DFT results

According to BEEF-vdW, the (100) surface of LaGaAl3 in I4mm (6.4 Å film) (remark: doubtful: it includes the strain energy of another functional's geometry) has a specific surface energy of 1.0 J/m².

At the r²SCAN level, the (1 0 0) surface plane of SrO2 (strontium peroxide) in Cmcm (7.7 Å thick film) shows a specific surface energy of 0.4 J/m².

At the HSE12s level, the (1 0 0) surface plane of CuRbFCl2 in I4/mcm (7.3 Å thick film) (remark: doubtful: it includes the strain energy of another functional's geometry) shows a specific surface energy of 0.2 J/m².

At the GGA-PBEsol level, the (0 1 0) surface plane of Ga3BNAs3 in Cm (7.3 Å thick film) shows a specific surface energy of 0.3 J/m².

At the GGA-PBEsol level, the (1 0 0) surface plane of Pb2CsCl5 in Immm (4.3 Å thick film) shows a specific surface energy of 0.1 J/m².

At the HSE level, the (100) surface of Ca2B2SiO7 in P-421m (7.1 Å film) shows a specific surface energy of 0.8 J/m².

At the PET-MAD-S 1.6+D3(BJ) (machine-learned potential) level, the (110) surface of Fr5Br2I3 in C2/m (10.1 Å film) shows a specific surface energy of 0.2 J/m².

According to HSE, the (001) surface of PtAu4Ag4 in I4/mmm (6.2 Å film) (remark: doubtful: it includes the strain energy of another functional's geometry) has a specific surface energy of 1.0 J/m².

At the SCAN+rVV10 level, the (11-20) surface plane of Bi2La3S in P-3m1 (8.9 Å thick film) (remark: doubtful: it includes the strain energy of another functional's geometry) shows a specific surface energy of 1.0 J/m².

At the DFT-LDA level, the (1 0 0) surface plane of NiPdLaSb2 in P4/nmm (9.1 Å thick film) (remark: doubtful: it includes the strain energy of another functional's geometry) shows a specific surface energy of 1.1 J/m².

At the r²SCAN level, the (1 0 0) surface plane of Co5Fe2Ge in Pbam (4.9 Å thick film) shows a specific surface energy of 2.1 J/m².

At the HSE level, the (0 0 1) surface plane of Ni3P (trinickel phosphide) in Cmcm (6.6 Å thick film) (remark: doubtful: it includes the strain energy of another functional's geometry) shows a specific surface energy of 2.0 J/m².

According to HSE, the (11-20) surface plane of InScSe2 in R-3m (5.8 Å thick film) has a specific surface energy of 0.6 J/m².

According to GGA-PBEsol, the (1 0 0) surface plane of Zn5Cu4Ba2 in C2/m (5.1 Å thick film) has a specific surface energy of 0.7 J/m².

According to HSE, the (001) surface of In2VO5 in Cmcm (15.4 Å film) (remark: doubtful: it includes the strain energy of another functional's geometry) has a specific surface energy of 0.6 J/m².

According to DFT-LDA, the (100) surface of MgMnCu2S4 in I-42m (10.6 Å film) (remark: doubtful: it includes the strain energy of another functional's geometry) has a specific surface energy of 0.9 J/m².

According to r²SCAN, the (110) surface of BaCuSn in C2/m (16.6 Å film) has a specific surface energy of 0.8 J/m².

According to TM, the (1 1 0) surface plane of MoZrO4 in I41/amd (8.8 Å thick film) (remark: doubtful: it includes the strain energy of another functional's geometry) has a specific surface energy of 1.7 J/m².

At the GGA-PBEsol level, the (1 0 0) surface plane of TaNa2CsS4 in I-42m (7.2 Å thick film) shows a specific surface energy of 0.2 J/m².

At the r²SCAN level, the (010) surface of Ca6Pd5Ag in Cmmm (7.4 Å film) shows a specific surface energy of 0.8 J/m².

According to MACE-MPA-0 (machine-learned potential), the (10-11) surface plane of Fe3Ge2 in R-3m (12.5 Å thick film) has a specific surface energy of 1.3 J/m².

According to MEAM (force field), the (10-11) surface plane of Pt4Co in R-3m (9.4 Å thick film) has a specific surface energy of 2.2 J/m².

According to HSE12s, the (1 0 0) surface plane of PtFe2Mn in I4/mmm (3.6 Å thick film) (remark: not the ground state; doubtful: it includes the strain energy of another functional's geometry) has a specific surface energy of 1.3 J/m².

At the MEAM (force field) level, the (11-20) surface of TiAlN2 in R-3m (4.3 Å film) shows a specific surface energy of 2.7 J/m².